Computed values

Within ωB97M-V/SMD//B3LYP-D4, OH⁻ attack on cluster-modeled low-k organosilicate (Si(CH₃)(OH)₂-OSi(OH)₃) in water with Si-O bond rupture (3 extra explicit H2O, [etchant] = 1 M, associative pathway) (remark: this method missed its lab check) is found to have a reactant complex (RC) electronic energy relative to infinitely separated reactants of -111.1 kJ mol⁻¹, a TS1 electronic energy relative to infinitely separated reactants (Si-O bond forming, H transferring) of -49.9 kJ mol⁻¹, an electronic energy of INT (adduct) relative to infinitely separated reactants of -70.3 kJ mol⁻¹, an electronic energy of the second transition state (Si–O bond breaking) with respect to the isolated reactants of -51.9 kJ mol⁻¹ and an electronic energy of the exit-channel complex relative to the separated-reactant asymptote of -95.9 kJ mol⁻¹.
Within ωB97M-V/SMD//B3LYP-D4, the aqueous cleavage of the Si-Si bond of SiH2(OH)-SiF3 (a cluster model of silicon) by HF2⁻ (3 further explicit waters, etchant at 1 mol/L, associative path) (remark: this method missed its lab check) is found to have a reactant complex (RC) electronic energy relative to infinitely separated reactants of -56.7 kJ mol⁻¹, an electronic energy of TS1 (Si–F bond formation) relative to the isolated reactants of -37.5 kJ mol⁻¹, an electronic energy of INT1 (adduct) relative to the isolated reactants of -66.7 kJ mol⁻¹, an electronic energy of TS2 (Si–Si bond cleavage) relative to separated reactants of -62.8 kJ mol⁻¹, a ΔE_elec of INT2 (bond broken, new group on the center) vs. separated reactants of -72.6 kJ mol⁻¹ and an electronic energy of the third transition state relative to the separated reactants (Si-F forms and H transfer) of -58.5 kJ/mol.
Si(CH₃)₃–NHSiH₃ + H2O (aqueous Si–N cleavage, SiCN cluster model) (extra explicit H2O: 3, medium: pure water, mechanism: direct with no adduct) was studied in ωB97M-V/SMD//B3LYP-D4 (remark: this method missed its lab check), where its reactant complex (RC) electronic energy relative to infinitely separated reactants equals -27.2 kJ mol⁻¹, its electronic energy of the transition state relative to the separated reactants (Si-O forms, Si-N breaks and H transfer) equals 69.6 kJ/mol and its electronic energy of the exit-channel complex relative to the separated-reactant asymptote equals -55.2 kJ mol⁻¹.
the aqueous cleavage of the Si-H bond of Si(SiH3)3-H (a cluster model of silicon) by NH3 (3 further explicit waters, etchant at 1 mol/L, direct path with no adduct) was studied in ωB97M-V/SMD//B3LYP-D4 (remark: this method missed its lab check), where its reactant complex (RC) electronic energy relative to infinitely separated reactants equals -20.3 kJ mol⁻¹, its electronic energy of the first transition state relative to the separated reactants (Si-N forms and Si-H breaks) equals 109.4 kJ/mol, its electronic energy change from the separated reactants to the intermediate in which the bond is broken and the central atom bears a new group equals 110.5 kJ mol⁻¹, its ΔE_elec of the H-transfer transition state TS2 vs. separated reactants equals 113.7 kJ mol⁻¹ and its electronic energy of the exit-channel complex relative to the separated-reactant asymptote equals -9.7 kJ mol⁻¹.
Within ωB97M-V/SMD//B3LYP-D4, the H₃O⁺-assisted cleavage of the Si-N bond in SiH(NH₂)₂-NHSiH₃ (a model cluster for hydrogen-rich silicon nitride or polysilazane) by aqueous HF (3 more waters included explicitly, 1 mol dm⁻³ etchant with its components already associated, proceeds associatively) (remark: this method missed its lab check) is found to have a reactant complex (RC) electronic energy relative to infinitely separated reactants of -94.7 kJ mol⁻¹, an electronic energy of the first saddle point (Si–F bond making with 4 H transfers) relative to the separated-reactant asymptote of -90.0 kJ mol⁻¹, an electronic energy of INT1 (adduct) relative to the isolated reactants of -186.9 kJ mol⁻¹, a second-transition-state electronic energy ΔE measured from the isolated reactants (Si–O bond making) of -159.7 kJ mol⁻¹, an INT2 (adduct) electronic energy relative to infinitely separated reactants of -187.1 kJ mol⁻¹ and a ΔE(TS3) vs. separated reactants (3 H transfers) of -160.1 kJ mol⁻¹.
the reaction of OH⁻ with GeH(GeH₃)₂-H (a germanium cluster model) in water that breaks the Ge–H bond (2 extra explicit H2O, [etchant] = 1 M, associative pathway) was studied in ωB97M-V/SMD//B3LYP-D4 (remark: this method missed its lab check), where its reactant complex (RC) electronic energy relative to infinitely separated reactants equals -21.1 kJ mol⁻¹, its electronic energy of TS1 (Ge–O bond formation) relative to the isolated reactants equals 34.1 kJ mol⁻¹, its electronic energy of INT1 (adduct) relative to the isolated reactants equals 33.0 kJ mol⁻¹, its ΔE_elec of INT2 (bond broken, new group on the center) vs. separated reactants equals 54.4 kJ mol⁻¹, its third-step (H transfer) transition-state electronic energy relative to the reactants at infinite separation equals 64.4 kJ mol⁻¹ and its electronic energy of the exit-channel complex relative to the separated-reactant asymptote equals -6.6 kJ mol⁻¹.
Within ωB97M-V/SMD//B3LYP-D4, the Ga–N bond-breaking reaction in the etching of GaN by aqueous HF₂⁻ with NH₄⁺, modeled by the Ga(OH)₂(H₂O)-NHGa(OH)₂(H₂O) cluster (3 additional explicit water molecules, 1 M preassociated etchant, incoming ligand binds to the metal first) (remark: this method missed its lab check; includes the metal's uptake of water; the metal may hold too few waters; forms with a further bridge, which can be much lower, were left out) is found to have a reactant complex (RC) electronic energy relative to infinitely separated reactants of -85.8 kJ mol⁻¹, an electronic energy of TS1 (Ga–F bond formation) relative to the isolated reactants of -72.9 kJ mol⁻¹, an electronic energy of the first intermediate (bond intact, new non-water ligand on the metal) relative to the separated reactants of -100.6 kJ mol⁻¹, a second-transition-state electronic energy ΔE measured from the isolated reactants (Ga–F bond making) of -85.7 kJ mol⁻¹, an electronic energy of the second intermediate (bond intact, new non-water ligand on the metal) relative to separated reactants of -123.0 kJ mol⁻¹ and a ΔE(TS3, Ga–N cleavage) relative to isolated reactants of -58.6 kJ mol⁻¹.
Within ωB97M-V/SMD//B3LYP-D4, the Si(GeH₃)(OH)₂-H + H₂O₂ reaction (aqueous Si-H oxidation, cluster model of SiGe) (microsolvated by 3 additional H2O, c(etchant) = 1 mol/L, oxidation in multiple steps) (remark: this method missed its lab check) is found to have a reactant complex (RC) electronic energy relative to infinitely separated reactants of -38.5 kJ mol⁻¹, a TS1 electronic energy relative to infinitely separated reactants (Si-O bond forming, H transferring) of 17.5 kJ mol⁻¹, an electronic energy of INT (adduct) relative to infinitely separated reactants of 13.8 kJ mol⁻¹, an electronic energy of the second transition state relative to the separated reactants (H-O forms, Si-H breaks, O-O breaks and H transfer) of 65.7 kJ/mol and an electronic energy of the exit-channel complex relative to the separated-reactant asymptote of -497.8 kJ mol⁻¹.
Within ωB97M-V/SMD//B3LYP-D4, the aqueous cleavage of the Si-H bond of Si(GeH3)3-H (a cluster model of SiGe) by water (3 further explicit waters, in pure water, associative path) (remark: this method missed its lab check) is found to have a reactant complex (RC) electronic energy relative to infinitely separated reactants of -24.9 kJ mol⁻¹, an electronic energy of the first saddle point (Si–O bond making with 2 H transfers) relative to the separated-reactant asymptote of 74.8 kJ mol⁻¹, an electronic energy of INT (adduct) relative to infinitely separated reactants of 73.6 kJ mol⁻¹, an electronic energy of the second transition state relative to the separated reactants (Si-H breaks and 2 H transfers) of 106.2 kJ/mol and an electronic energy of the exit-channel complex relative to the separated-reactant asymptote of -46.7 kJ mol⁻¹.
the HF-aided breaking of the Si-Si bond by H2O under aqueous conditions in silicon modeled as the cluster Si(OH)₃-SiH₃ (3 extra explicit H2O, [etchant] = 1 M, associative pathway) was studied in ωB97M-V/SMD//B3LYP-D4 (remark: this method missed its lab check), where its reactant complex (RC) electronic energy relative to infinitely separated reactants equals -43.8 kJ mol⁻¹, its electronic energy of TS1 (Si–O bond formation) relative to the isolated reactants equals 2.4 kJ mol⁻¹, its electronic energy of INT (adduct) relative to infinitely separated reactants equals -4.3 kJ mol⁻¹, its electronic energy of the second transition state relative to the separated reactants (Si-Si breaks and 5 H transfers) equals 46.3 kJ/mol and its electronic energy of the exit-channel complex relative to the separated-reactant asymptote equals -145.1 kJ mol⁻¹.
water attack on Si(CH₃)₃-OSi(CH₃)₃ with Si–O bond rupture under aqueous conditions (extra explicit H2O: 3, medium: pure water, mechanism: direct with no adduct) was studied in ωB97M-V/SMD//B3LYP-D4 (remark: this method missed its lab check), where its reactant complex (RC) electronic energy relative to infinitely separated reactants equals -30.1 kJ mol⁻¹, its electronic energy of the transition state relative to the separated reactants (Si-O forms, Si-O breaks and 4 H transfers) equals 109.6 kJ/mol and its electronic energy of the exit-channel complex relative to the separated-reactant asymptote equals -16.0 kJ mol⁻¹.
the aqueous cleavage of the Si-N bond of Si(OH)2-NH in the ring Si(OH)2NH(SiH2NH) (a cluster model of silicon nitride) by HF with H3O⁺ (3 more waters included explicitly, 1 mol dm⁻³ etchant with its components already associated, proceeds associatively) was studied in ωB97M-V/SMD//B3LYP-D4 (remark: this method missed its lab check), where its reactant complex (RC) electronic energy relative to infinitely separated reactants equals -85.8 kJ mol⁻¹, its electronic energy of the first saddle point (Si–F bond making with 2 H transfers) relative to the separated-reactant asymptote equals -84.9 kJ mol⁻¹, its electronic energy of INT (adduct) relative to infinitely separated reactants equals -162.2 kJ mol⁻¹, its electronic energy of the second transition state (Si–N bond breaking) with respect to the isolated reactants equals -151.9 kJ mol⁻¹ and its electronic energy of the exit-channel complex relative to the separated-reactant asymptote equals -219.3 kJ mol⁻¹.
Within ωB97M-V/SMD//B3LYP-D4, the aqueous cleavage of the Si-N bond of Si(NH2)3-NHSiH3 (a cluster model of silicon nitride) by H2O2 (keeping its O-O bond) (3 extra explicit H2O, [etchant] = 1 M, associative pathway) (remark: this method missed its lab check) is found to have a reactant complex (RC) electronic energy relative to infinitely separated reactants of -47.6 kJ mol⁻¹, an electronic energy of TS1 (Si–O bond formation) relative to the isolated reactants of -3.5 kJ mol⁻¹, an electronic energy of INT1 (adduct) relative to the isolated reactants of -71.2 kJ mol⁻¹, a ΔE_elec of the H-transfer transition state TS2 vs. separated reactants of -16.7 kJ mol⁻¹, an INT2 (adduct) electronic energy relative to infinitely separated reactants of -32.4 kJ mol⁻¹ and a ΔE(TS3, Si–N cleavage) relative to isolated reactants of -7.7 kJ mol⁻¹.
the aqueous Ge(SiH₃)₃-SiH₃ + OH⁻ reaction (Ge–Si cleavage, SiGe cluster model) (3 extra explicit H2O, [etchant] = 1 M, direct route, no adduct) was studied in ωB97M-V/SMD//B3LYP-D4 (remark: this method missed its lab check), where its reactant complex (RC) electronic energy relative to infinitely separated reactants equals -22.2 kJ mol⁻¹, its electronic energy of the first transition state relative to the separated reactants (Ge-O forms and Ge-Si breaks) equals 62.0 kJ/mol, its electronic energy change from the separated reactants to the intermediate in which the bond is broken and the central atom bears a new group equals 60.6 kJ mol⁻¹, its ΔE_elec of the H-transfer transition state TS2 vs. separated reactants equals 84.5 kJ mol⁻¹ and its electronic energy of the exit-channel complex relative to the separated-reactant asymptote equals -8.3 kJ mol⁻¹.
Within ωB97M-V/SMD//B3LYP-D4, the aqueous cleavage of the Si-B bond of Si(OH)3-BH3⁻ (a cluster model of boron-doped silicon) by OH⁻ (3 additional explicit water molecules, 1 M etchant, dissociative pathway) (remark: this method missed its lab check; continuum solvation is poor at so high a charge) is found to have a reactant complex (RC) electronic energy relative to infinitely separated reactants of -49.8 kJ mol⁻¹, an electronic energy of the first transition state relative to the separated reactants (Si-B breaks and 2 H transfers) of 72.2 kJ/mol, an electronic energy of the intermediate relative to the separated reactants (with the bond broken and nothing in its place) of -36.2 kJ/mol, a second-transition-state electronic energy ΔE measured from the isolated reactants (Si–O bond making) of -7.1 kJ mol⁻¹ and an electronic energy of the exit-channel complex relative to the separated-reactant asymptote of -176.5 kJ mol⁻¹.
Within ωB97M-V/SMD//B3LYP-D4, the aqueous cleavage of the Si-N bond of Si(NHSiH3)2(OH)-NHSiH3 (a cluster model of silicon nitride) by water (helped by H2SO4) (3 further explicit waters, etchant at 1 mol/L, its parts already together, associative path) (remark: this method missed its lab check) is found to have a reactant complex (RC) electronic energy relative to infinitely separated reactants of -50.2 kJ mol⁻¹, an electronic energy of TS1 (Si–O bond formation) relative to the isolated reactants of -30.9 kJ mol⁻¹, an electronic energy of INT1 (adduct) relative to the isolated reactants of -53.9 kJ mol⁻¹, a ΔE_elec of the H-transfer transition state TS2 vs. separated reactants of -34.6 kJ mol⁻¹, an INT2 (adduct) electronic energy relative to infinitely separated reactants of -52.1 kJ mol⁻¹ and a ΔE(TS3) vs. separated reactants (2 H transfers) of -46.4 kJ mol⁻¹.
the aqueous cleavage of the Si-N bond of Si(NH2)3-N(SiH3)2 (a cluster model of silicon nitride) by F⁻ with NH4⁺ (3 further explicit waters, etchant at 1 mol/L, its parts already together, associative path) was studied in ωB97M-V/SMD//B3LYP-D4 (remark: this method missed its lab check), where its reactant complex (RC) electronic energy relative to infinitely separated reactants equals -44.3 kJ mol⁻¹, its TS1 electronic energy relative to infinitely separated reactants (Si-O bond forming, H transferring) equals -7.6 kJ mol⁻¹, its electronic energy of INT1 (adduct) relative to the isolated reactants equals -71.2 kJ mol⁻¹, its ΔE_elec of the H-transfer transition state TS2 vs. separated reactants equals -45.7 kJ mol⁻¹, its INT2 (adduct) electronic energy relative to infinitely separated reactants equals -94.2 kJ mol⁻¹ and its ΔEel(TS3, Si–F formation) vs. separated reactants equals -49.4 kJ mol⁻¹.
the aqueous oxidation of the Ge-H bond of GeH(GeH3)2-H (a cluster model of germanium) by HO2⁻ (4 further explicit waters, etchant at 1 mol/L, one-step oxidation) was studied in ωB97M-V/SMD//B3LYP-D4 (remark: this method missed its lab check), where its reactant complex (RC) electronic energy relative to infinitely separated reactants equals -28.0 kJ mol⁻¹ and its electronic energy of the exit-channel complex relative to the separated-reactant asymptote equals -387.4 kJ mol⁻¹.
the Si-O bond-breaking step for hydridosilsesquioxane (cluster model SiH(OSiH₃)₂-OSiH₃) reacting with OH⁻ in water (3 extra explicit H2O, [etchant] = 1 M, associative pathway) was studied in ωB97M-V/SMD//B3LYP-D4 (remark: this method missed its lab check), where its reactant complex (RC) electronic energy relative to infinitely separated reactants equals -30.8 kJ mol⁻¹, its TS1 electronic energy relative to infinitely separated reactants (Si-O bond forming, H transferring) equals -24.0 kJ mol⁻¹, its electronic energy of INT (adduct) relative to infinitely separated reactants equals -82.7 kJ mol⁻¹, its electronic energy of the second transition state (Si–O bond breaking) with respect to the isolated reactants equals -54.4 kJ mol⁻¹ and its electronic energy of the exit-channel complex relative to the separated-reactant asymptote equals -81.1 kJ mol⁻¹.
the cleavage of the In–Sb bond by H₃PO₄ in water for the InCl₂(H₂O)-SbH₂ cluster model of InSb (3 additional explicit water molecules, 1 M etchant, pathway in which the metal first binds the incoming group) was studied in ωB97M-V/SMD//B3LYP-D4 (remark: this method missed its lab check; includes the metal's uptake of water; the metal may hold too few waters), where its reactant complex (RC) electronic energy relative to infinitely separated reactants equals -50.9 kJ mol⁻¹, its electronic energy of TS1 (In–O bond formation) relative to the isolated reactants equals -42.5 kJ mol⁻¹, its electronic energy of the first intermediate (bond intact, new non-water ligand on the metal) relative to the separated reactants equals -71.0 kJ mol⁻¹, its ΔE_elec of transition state TS2 (2-fold H transfer) vs. separated reactants equals 30.8 kJ mol⁻¹, its electronic energy of the second intermediate (bond intact, new non-water ligand on the metal) relative to separated reactants equals -36.0 kJ mol⁻¹ and its ΔE(TS3, In–Sb cleavage) relative to isolated reactants equals -19.6 kJ mol⁻¹.
Within ωB97M-V/SMD//B3LYP-D4, the aqueous oxidation of the Si-H bond of Si(OSiH3)(SiH3)(OH)-H (a cluster model of silicon with oxygen) by H2O2 (microsolvated by 3 additional H2O, c(etchant) = 1 mol/L, oxidation in multiple steps) (remark: this method missed its lab check) is found to have a reactant complex (RC) electronic energy relative to infinitely separated reactants of -33.7 kJ mol⁻¹, a TS1 electronic energy relative to infinitely separated reactants (Si-O bond forming, H transferring) of 8.4 kJ mol⁻¹, an electronic energy of INT (adduct) relative to infinitely separated reactants of 4.6 kJ mol⁻¹, an electronic energy of the second transition state relative to the separated reactants (H-O forms, Si-H breaks, O-O breaks and H transfer) of 58.8 kJ/mol and an electronic energy of the exit-channel complex relative to the separated-reactant asymptote of -498.6 kJ mol⁻¹.
the hydrolysis of the Si-Si bond in Si(SiH₃)₂(OH)-SiH₃ (a cluster model of silicon) in aqueous solution (1 further explicit water, in pure water, direct path with no adduct) was studied in ωB97M-V/SMD//B3LYP-D4 (remark: this method missed its lab check), where its reactant complex (RC) electronic energy relative to infinitely separated reactants equals -28.0 kJ mol⁻¹, its electronic energy of the transition state relative to the separated reactants (Si-O forms, Si-Si breaks and H transfer) equals 91.0 kJ/mol and its electronic energy of the exit-channel complex relative to the separated-reactant asymptote equals -105.5 kJ mol⁻¹.
the aqueous oxidation of the Si-Si bond of Si(OH)3-SiH3 (a cluster model of silicon) by H2O2 with H3O⁺ (1 mol dm⁻³ preassociated etchant, 3 further water molecules treated explicitly, oxidation in more than one elementary step) was studied in ωB97M-V/SMD//B3LYP-D4 (remark: this method missed its lab check), where its reactant complex (RC) electronic energy relative to infinitely separated reactants equals -47.7 kJ mol⁻¹, its electronic energy of the first saddle point (Si–O bond making with 2 H transfers) relative to the separated-reactant asymptote equals 21.8 kJ mol⁻¹, its electronic energy of INT (adduct) relative to infinitely separated reactants equals 3.0 kJ mol⁻¹, its electronic energy of the second transition state relative to the separated reactants (Si-O forms, Si-Si breaks, O-O breaks and 2 H transfers) equals 37.6 kJ/mol and its electronic energy of the exit-channel complex relative to the separated-reactant asymptote equals -604.6 kJ mol⁻¹.
the aqueous InCl₂(H₂O)-PH₂ + OH⁻ reaction (In–P cleavage, InP cluster model) (with 3 extra water molecules treated explicitly, 1 mol L⁻¹ etchant, via hydrolysis) was studied in ωB97M-V/SMD//B3LYP-D4 (remark: this method missed its lab check; includes the metal's uptake of water; the metal may hold too few waters), where its reactant complex (RC) electronic energy relative to infinitely separated reactants equals -115.5 kJ mol⁻¹, its electronic energy of the first transition state relative to the separated reactants (3 H transfers) equals -6.1 kJ/mol, its electronic energy of the intermediate relative to the separated reactants (with the bond whole and no new group other than water on the metal) equals -73.0 kJ/mol, its electronic energy of the second transition state (In–P bond breaking) with respect to the isolated reactants equals -69.9 kJ mol⁻¹ and its electronic energy of the exit-channel complex relative to the separated-reactant asymptote equals -72.9 kJ mol⁻¹.